Ag₂Zn₉Ga (P4/mmm) | DFT (r2SCAN) | unscreened intraband plasma energy: 8.63 eV | smallest principal Drude plasma energy ħω_p: 7.43 eV | lowest plasmon energy: 11.67 eV | −ε′/ε″ (633 nm): 3.0 | solar energy absorption of an opaque layer: 12 % | visible light transmission (VLT) through a 10 nm film: 21 %